DFT results

| Formula | Case | Method | Remark | Result |
|---|---|---|---|---|
| pristine Co(0001) | ordered monolayer of the alkyne C20H38 (R-C≡CH → RCC* + ½ H2, R = octadecyl), areal density 4.76 nm⁻², 1-molecule supercell | optB88-vdW on rev-vdW-DF2 geometries | this kind of calculation missed its lab check; such changes were mostly too negative; noisy by about 0.05 eV | change in work function on coating -1.33 eV |
| pristine Al(111) | ordered monolayer of the phosphonic acid C11H23O3P (R-PO(OH)2 → RPO3H* + ½ H2, R = undec-10-enyl), areal density 3.63 nm⁻², 1-molecule supercell | r²SCAN+rVV10 on rev-vdW-DF2 geometries | this kind of calculation missed its lab check; such changes were mostly too negative; a thicker slab binds a little more weakly | change in work function on coating -1.60 eV |
| clean tetragonal W₂N(001) with the β-Mo₂N structure | ordered monolayer of the amine C8H19N (R-NH2 → RNH2*, R = octyl), areal density 5.46 nm⁻², 1-molecule supercell | r²SCAN+rVV10 on rev-vdW-DF2 geometries | this kind of calculation missed its lab check; such changes were mostly too negative | change in work function on coating -2.49 eV |
| bare GaN(10-10) | ordered monolayer of the sulfonic acid C6H6O3S (R-SO3H → RSO3* + H*, R = phenyl, H* on a surface anion), 4.06 molecules per nm², 2 per cell | optB88-vdW on rev-vdW-DF2 geometries | this kind of calculation missed its lab check; such changes were mostly too negative | change in work function on coating (the step in the vacuum level, with no band bending) -1.21 eV |
| pristine Ru(0001) | ordered monolayer of the carboxylic acid C7HF5O2 (R-COOH → RCOO* + ½ H2, R = pentafluorophenyl), areal density 3.17 nm⁻², 2-molecule supercell | optB88-vdW on rev-vdW-DF2 geometries | this kind of calculation missed its lab check; such changes were mostly too negative; noisy by about 0.05 eV | change in work function on coating 0.00 eV |
| bare NiAl(110) surface | ordered monolayer of the carboxylic acid C9H18O2 (R-COOH → RCOO* + ½ H2, R = octyl), areal density 4.33 nm⁻², 1-molecule supercell | BEEF-vdW on rev-vdW-DF2 geometries | this kind of calculation missed its lab check; such changes were mostly too negative | change in work function on coating -1.74 eV |
| uncoated hexagonal La₂O₃ (0001) | ordered monolayer of C6H6O (R-OH → RO* + H*, R = phenyl, H* on a surface anion), areal density 3.74 nm⁻², 2-molecule supercell | rev-vdW-DF2 | this kind of calculation missed its lab check; such changes were mostly too negative; includes a rearrangement of the surface | change in work function on coating (the step in the vacuum level, with no band bending) -0.73 eV |
| pristine Ta(110) | ordered monolayer of the phosphonic acid C10H6F17O3P (R-PO(OH)2 → RPO3H* + ½ H2, R = 1H,1H,2H,2H-perfluorodecyl), areal density 3.26 nm⁻², 1-molecule supercell | r²SCAN+rVV10 on rev-vdW-DF2 geometries | this kind of calculation missed its lab check; such changes were mostly too negative | change in work function on coating -2.62 eV |
| pristine Au(111) | ordered monolayer of the sulfonic acid C12H26O3S (R-SO3H → RSO3* + ½ H2, R = dodecyl), areal density 4.58 nm⁻², 1-molecule supercell | optB88-vdW on rev-vdW-DF2 geometries | this kind of calculation missed its lab check; such changes were mostly too negative; noisy by about 0.05 eV; without the herringbone reconstruction | change in work function on coating -1.42 eV |
| bare (0001) surface of θ-TaN ending in an Ta layer | ordered monolayer of the thiol C10H5F17S (R-SH → RS* + ½ H2, R = 1H,1H,2H,2H-perfluorodecyl), areal density 3.84 nm⁻², 2-molecule supercell | optB88-vdW on rev-vdW-DF2 geometries | this kind of calculation missed its lab check; such changes were mostly too negative; noisy by about 0.05 eV | change in work function on coating -0.13 eV |
| bare RuAl(110) surface | ordered monolayer of the alcohol C18H38O (R-OH → RO* + ½ H2, R = octadecyl), areal density 3.19 nm⁻², 2-molecule supercell | BEEF-vdW on rev-vdW-DF2 geometries | this kind of calculation missed its lab check; r2SCAN+rVV10's magnetism here may be an artefact; such changes were mostly too negative | change in work function on coating -1.50 eV |
| bare (11̄02)-oriented α-Al₂O₃ substrate | ordered monolayer of the amine C18H39N (R-NH2 → RNH2*, R = octadecyl), areal density 4.11 nm⁻², 1-molecule supercell | optB88-vdW on rev-vdW-DF2 geometries | this kind of calculation missed its lab check; such changes were mostly too negative | change in work function on coating (the step in the vacuum level, with no band bending) -2.18 eV |
| clean rutile GeO₂ (110) surface | ordered monolayer of the carboxylic acid C9H18O2 (R-COOH → RCOO* + H*, R = octyl, H* on a surface anion), areal density 2.8 nm⁻², 1-molecule supercell | optB88-vdW on rev-vdW-DF2 geometries | this kind of calculation missed its lab check; sensitive to the slab's thickness; such changes were mostly too negative | change in work function on coating (the step in the vacuum level, with no band bending) -2.60 eV |
| hydroxylated monoclinic HfO₂ (001) with a bridging OH coverage of 7.6 per nm² | ordered monolayer of the silanetriol C10H7F17O3Si (O-H* + R-Si(OH)3 → O-Si(OH)2R* + H2O, R = 1H,1H,2H,2H-perfluorodecyl), areal density 3.79 nm⁻², 1-molecule supercell | optB88-vdW on rev-vdW-DF2 geometries | this kind of calculation missed its lab check; such changes were mostly too negative; the silanes aren't cross-linked | change in work function on coating (the step in the vacuum level, with no band bending) 1.24 eV |
| pristine Ir(111) | ordered monolayer of the thiol C6HF5S (R-SH → RS* + ½ H2, R = pentafluorophenyl), areal density 3.93 nm⁻², 2-molecule supercell | r²SCAN+rVV10 on rev-vdW-DF2 geometries | this kind of calculation missed its lab check; such changes were mostly too negative | change in work function on coating -0.34 eV |
| bare monoclinic WO3(001) | ordered monolayer of the phosphonic acid C6H2F5O3P (R-PO(OH)2 → RPO3H* + H*, R = pentafluorophenyl, H* on a surface anion), 1.84 molecules per nm², 1 per cell | BEEF-vdW on rev-vdW-DF2 geometries | this kind of calculation missed its lab check; such changes were mostly too negative; protons moved, so the layer isn't quite the equation's product | change in work function on coating (the step in the vacuum level, with no band bending) -0.76 eV |
| bare tetragonal SrTiO3(001), TiO2-ended | ordered monolayer of the carboxylic acid C7H6O2 (R-COOH → RCOO* + H*, R = phenyl, H* on a surface anion), areal density 3.3 nm⁻², 1-molecule supercell | rev-vdW-DF2 | this kind of calculation missed its lab check; such changes were mostly too negative | change in work function on coating (the step in the vacuum level, with no band bending) -1.16 eV |
| pristine Cu(100) | ordered monolayer of the alcohol C12H26O (R-OH → RO* + ½ H2, R = dodecyl), areal density 4.51 nm⁻², 2-molecule supercell | BEEF-vdW on rev-vdW-DF2 geometries | this kind of calculation missed its lab check; such changes were mostly too negative | change in work function on coating -0.98 eV |
| pristine Ag(111) | ordered monolayer of the phosphonic acid C10H6F17O3P (R-PO(OH)2 → RPO3* + H2, R = 1H,1H,2H,2H-perfluorodecyl), areal density 3.47 nm⁻², 1-molecule supercell | rev-vdW-DF2 | this kind of calculation missed its lab check; such changes were mostly too negative | change in work function on coating 2.12 eV |
| pristine Pt(111) | ordered monolayer of the alcohol C10H5F17O (R-OH → RO* + ½ H2, R = 1H,1H,2H,2H-perfluorodecyl), areal density 3.75 nm⁻², 1-molecule supercell | BEEF-vdW on rev-vdW-DF2 geometries | this kind of calculation missed its lab check; such changes were mostly too negative | change in work function on coating 0.47 eV |
| 4H-SiC(0001):OH, with a 1:1 ratio of OH to top-layer Si atoms | ordered monolayer of the aminosilane C15H33NSi (O-H* + R-SiMe2(NMe2) → O-SiMe2R* + HNMe2, R = undec-10-enyl), areal density 3.05 nm⁻², 1-molecule supercell | rev-vdW-DF2 | this kind of calculation missed its lab check; on the hexagonally stacked one of this polytype's two terraces; such changes were mostly too negative; the uncoated slab has two close forms, which differ in work function; the reference surface relaxed to a lower form | change in work function on coating (the step in the vacuum level, with no band bending) 0.00 eV |
| pristine m-ZrO₂(1̄11) | ordered monolayer of the phosphonic acid C6H6F9O3P (R-PO(OH)2 → RPO3H* + H*, R = 1H,1H,2H,2H-perfluorohexyl, H* on a surface anion), areal density 3.38 nm⁻², 3-molecule supercell | rev-vdW-DF2 | this kind of calculation missed its lab check; such changes were mostly too negative | change in work function on coating (the step in the vacuum level, with no band bending) 0.48 eV |
| bare RuO2(110) | ordered monolayer of C6H6O (R-OH → RO* + H*, R = phenyl, H* on a surface anion), 3.4 molecules per nm², 2 per cell | optB88-vdW on rev-vdW-DF2 geometries | this kind of calculation missed its lab check; r2SCAN+rVV10's magnetism here may be an artefact; such changes were mostly too negative; noisy by about 0.05 eV; without spin, though the layer may be magnetic | change in work function on coating -0.86 eV |
| bare MgO(100) | ordered monolayer of the thiol C6H6S (R-SH → RS* + H*, R = phenyl, H* on a surface anion), 3.25 molecules per nm², 2 per cell | optB88-vdW on rev-vdW-DF2 geometries | this kind of calculation missed its lab check; such changes were mostly too negative; protons moved, so the layer isn't quite the equation's product | change in work function on coating (the step in the vacuum level, with no band bending) 0.55 eV |
| bare AlN(10-10) | ordered monolayer of the amine C18H39N (R-NH2 → RNH2*, R = octadecyl), 2.59 molecules per nm², 2 per cell | optB88-vdW on rev-vdW-DF2 geometries | this kind of calculation missed its lab check; such changes were mostly too negative; protons moved, so the layer isn't quite the equation's product | change in work function on coating (the step in the vacuum level, with no band bending) -0.91 eV |
| bare WC(0001), ending in W | ordered monolayer of the amine C10H6F17N (R-NH2 → RNH2*, R = 1H,1H,2H,2H-perfluorodecyl), 2.28 molecules per nm², 1 per cell | optB88-vdW on rev-vdW-DF2 geometries | this kind of calculation missed its lab check; such changes were mostly too negative; noisy by about 0.05 eV | change in work function on coating -0.93 eV |
| bare Rh(111) | ordered monolayer of the phosphonic acid C10H6F17O3P (R-PO(OH)2 → RPO3H* + ½ H2, R = 1H,1H,2H,2H-perfluorodecyl), 2.3 molecules per nm², 1 per cell | BEEF-vdW on rev-vdW-DF2 geometries | this kind of calculation missed its lab check; such changes were mostly too negative | change in work function on coating -0.37 eV |
| bare TiN(100) surface | ordered monolayer of the phosphonic acid C6H2F5O3P (R-PO(OH)2 → RPO3H* + ½ H2, R = pentafluorophenyl), areal density 3.74 nm⁻², 2-molecule supercell | rev-vdW-DF2 | this kind of calculation missed its lab check; such changes were mostly too negative | change in work function on coating 1.73 eV |
| Ge(111) with a full monolayer of atomic H in atop positions | ordered monolayer of the alkene C14H28 (Ge-H* + R-CH=CH2 → Ge-CH2CH2R*, R = dodecyl), areal density 3.61 nm⁻², 1-molecule supercell | optB88-vdW on rev-vdW-DF2 geometries | this kind of calculation missed its lab check; such changes were mostly too negative | change in work function on coating (the step in the vacuum level, with no band bending) -0.74 eV |
| pristine Re(0001) | ordered monolayer of the amine C10H6F17N (R-NH2 → RNH2*, R = 1H,1H,2H,2H-perfluorodecyl), areal density 3.81 nm⁻², 1-molecule supercell | optB88-vdW on rev-vdW-DF2 geometries | this kind of calculation missed its lab check; such changes were mostly too negative; noisy by about 0.05 eV | change in work function on coating -1.44 eV |